Computed values

Q: What does r2SCAN give for YZrCo2Al in Imm2 (remark: metallic, and in good metals electrons carry most of the heat)?
A: The K/μ is 2.45, the vl is 5.16 km/s, the shear wave velocity is 2.66 km/s, the average sound velocity is 2.97 km/s, the Debye temperature θD is 342 K and the κL,min is 0.87 W m⁻¹ K⁻¹.

Q: What does r2SCAN give for NbAuZnAl in Pmmm (remark: metallic, and in good metals electrons carry most of the heat)?
A: The K/μ is 2.18, the vl is 4.97 km/s, the shear wave velocity is 2.65 km/s, the average sound velocity is 2.96 km/s, the Debye temperature θD is 350 K and the κL,min is 0.90 W m⁻¹ K⁻¹.

Q: What does r2SCAN give for Y2CoRhGa in Imm2 (remark: metallic, and in good metals electrons carry most of the heat)?
A: The K/μ is 2.78, the vl is 4.63 km/s, the shear wave velocity is 2.28 km/s, the average sound velocity is 2.56 km/s, the Debye temperature θD is 285 K and the κL,min is 0.71 W m⁻¹ K⁻¹.

Q: What does r2SCAN+U give for Sr3Mn2O6 in R-3c?
A: The K/μ is 1.71, the vl is 6.37 km/s, the shear wave velocity is 3.65 km/s, the average sound velocity is 4.06 km/s, the Debye temperature θD is 510 K and the κL,min is 1.4 W m⁻¹ K⁻¹.

Q: What does r2SCAN give for AgCrTeO6 in Cc?
A: The K/μ is 2.46, the vl is 5.23 km/s, the shear wave velocity is 2.68 km/s, the average sound velocity is 3.00 km/s, the Debye temperature θD is 391 K and the κL,min is 1.1 W m⁻¹ K⁻¹.

Q: What does r2SCAN+rVV10 give for Er6IrI10 in P-1?
A: The K/μ is 1.50, the vl is 2.53 km/s, the shear wave velocity is 1.50 km/s, the average sound velocity is 1.66 km/s, the Debye temperature θD is 150 K and the κL,min is 0.28 W m⁻¹ K⁻¹.

Task: estimate the r2SCAN result for Ca2Pd5Zn5 in Pmmm (remark: metallic, and in good metals electrons carry most of the heat).
Answer: K/μ 2.45, vl 4.59 km/s, shear wave velocity 2.36 km/s, average sound velocity 2.64 km/s, Debye temperature θD 304 K and κL,min 0.77 W m⁻¹ K⁻¹

Q: What does r2SCAN give for Nb3NiC in Cmcm (remark: metallic, and in good metals electrons carry most of the heat)?
A: The K/μ is 2.36, the vl is 6.56 km/s, the shear wave velocity is 3.41 km/s, the average sound velocity is 3.82 km/s, the Debye temperature θD is 470 K and the κL,min is 1.3 W m⁻¹ K⁻¹.

Task: estimate the r2SCAN result for Y4Ni3Pt in Pm (remark: metallic, and in good metals electrons carry most of the heat).
Answer: K/μ 3.81, vl 4.01 km/s, shear wave velocity 1.77 km/s, average sound velocity 1.99 km/s, Debye temperature θD 216 K and κL,min 0.56 W m⁻¹ K⁻¹

Q: What does r2SCAN give for AgZn4Ga3 in C2/m (remark: metallic, and in good metals electrons carry most of the heat)?
A: The K/μ is 4.92, the vl is 3.46 km/s, the shear wave velocity is 1.39 km/s, the average sound velocity is 1.57 km/s, the Debye temperature θD is 185 K and the κL,min is 0.54 W m⁻¹ K⁻¹.

Task: estimate the r2SCAN+rVV10 result for CH3NH3AsO2·H2O in P21.
Answer: K/μ 2.41, vl 4.19 km/s, shear wave velocity 2.16 km/s, average sound velocity 2.42 km/s, Debye temperature θD 345 K and κL,min 1.1 W m⁻¹ K⁻¹

Q: What does r2SCAN give for CaMg2Ga6 in Immm (remark: metallic, and in good metals electrons carry most of the heat)?
A: The K/μ is 1.54, the vl is 4.80 km/s, the shear wave velocity is 2.83 km/s, the average sound velocity is 3.14 km/s, the Debye temperature θD is 344 K and the κL,min is 0.79 W m⁻¹ K⁻¹.

Task: estimate the r2SCAN result for Ba6AuIn in R-3 (remark: metallic, and in good metals electrons carry most of the heat).
Answer: K/μ 2.08, vl 2.14 km/s, shear wave velocity 1.16 km/s, average sound velocity 1.29 km/s, Debye temperature θD 100 K and κL,min 0.17 W m⁻¹ K⁻¹

Q: What does r2SCAN give for La2PdN in Cmcm (remark: metallic, and in good metals electrons carry most of the heat)?
A: The K/μ is 2.41, the vl is 4.19 km/s, the shear wave velocity is 2.16 km/s, the average sound velocity is 2.42 km/s, the Debye temperature θD is 258 K and the κL,min is 0.60 W m⁻¹ K⁻¹.

Task: estimate the r2SCAN result for Zr4Ga5Al in P4/m (remark: metallic, and in good metals electrons carry most of the heat).
Answer: K/μ 1.49, vl 5.42 km/s, shear wave velocity 3.22 km/s, average sound velocity 3.57 km/s, Debye temperature θD 403 K and κL,min 0.95 W m⁻¹ K⁻¹

Task: estimate the r2SCAN+rVV10 result for C2HN3PbS in Pbca.
Answer: K/μ 1.88, vl 2.81 km/s, shear wave velocity 1.56 km/s, average sound velocity 1.74 km/s, Debye temperature θD 210 K and κL,min 0.54 W m⁻¹ K⁻¹

Q: What does r2SCAN give for Fe7Se8 in P3121?
A: The K/μ is 2.29, the vl is 4.14 km/s, the shear wave velocity is 2.18 km/s, the average sound velocity is 2.43 km/s, the Debye temperature θD is 275 K and the κL,min is 0.68 W m⁻¹ K⁻¹.
In experiments on Fe7Se8 (phase not stated), the Debye temperature is 248 K.

Q: What does r2SCAN give for BaAg6F12 in R-3m?
A: The K/μ is 3.97, the vl is 3.81 km/s, the shear wave velocity is 1.66 km/s, the average sound velocity is 1.87 km/s, the Debye temperature θD is 228 K and the κL,min is 0.66 W m⁻¹ K⁻¹.

Task: estimate the r2SCAN+rVV10 result for Cs2WS4 in Pnma.
Answer: K/μ 1.84, vl 2.66 km/s, shear wave velocity 1.49 km/s, average sound velocity 1.66 km/s, Debye temperature θD 154 K and κL,min 0.31 W m⁻¹ K⁻¹

Q: What does r2SCAN give for Fe2CoNi8 in C2/m (remark: metallic, and in good metals electrons carry most of the heat)?
A: The K/μ is 2.13, the vl is 6.20 km/s, the shear wave velocity is 3.33 km/s, the average sound velocity is 3.72 km/s, the Debye temperature θD is 501 K and the κL,min is 1.5 W m⁻¹ K⁻¹.

Task: estimate the r2SCAN+rVV10 result for CsRbSnS3 in C2/m.
Answer: K/μ 2.56, vl 2.80 km/s, shear wave velocity 1.42 km/s, average sound velocity 1.59 km/s, Debye temperature θD 147 K and κL,min 0.30 W m⁻¹ K⁻¹

Task: estimate the r2SCAN result for Ca7TiN6 in Ibam.
Answer: K/μ 1.85, vl 7.25 km/s, shear wave velocity 4.06 km/s, average sound velocity 4.52 km/s, Debye temperature θD 530 K and κL,min 1.3 W m⁻¹ K⁻¹

Q: What does r2SCAN give for Sc2CuAs2 in P63/mmc (remark: metallic, and in good metals electrons carry most of the heat)?
A: The K/μ is 1.76, the vl is 5.67 km/s, the shear wave velocity is 3.22 km/s, the average sound velocity is 3.58 km/s, the Debye temperature θD is 406 K and the κL,min is 0.98 W m⁻¹ K⁻¹.

Task: estimate the r2SCAN+rVV10 result for Pt2SeS3 in C2/m.
Answer: K/μ 1.82, vl 3.19 km/s, shear wave velocity 1.79 km/s, average sound velocity 2.00 km/s, Debye temperature θD 217 K and κL,min 0.50 W m⁻¹ K⁻¹